Simulation summary

Within r2SCAN, tetragonal PdNiPt$_8$ (P4/m, #83) (+0.8% biaxial strain in the (001) plane) (remark: without LO-TO splitting) is found to have a highest optical phonon frequency at Γ of 196 cm^-1. monoclinic AlNiF$_6$ (C2/m, #12) (on the lattice of PtAlF6) was studied in HSE06, where its total magnetic moment per atom equals 0.12 μB/atom. Within PET-MAD-S 1.6 (machine-learned potential), rhombohedral Sr$_3$GeN$_3$ (R-3, #148) is found to have a min. optical phonon freq. at Γ (imag. as negative) of 91.43 cm^-1, a mean κ$_{lat}$ (T = 300 K) of 4.342 W/m-K, a phonon thermal conductivity perpendicular to the c-axis at 300 K of 4.564 W/m-K, a lattice thermal conductivity in the c direction at 300 K of 3.899 W/m-K and a κ$_l$,avg (300 K, no isotope scattering) of 4.359 W/m-K. Within r2SCAN, tetragonal Ga$_2$ZnRh$_3$ (P4/mmm, #123) is found to have a min. optical phonon freq. at Γ (imag. as negative) of 92.59 cm^-1.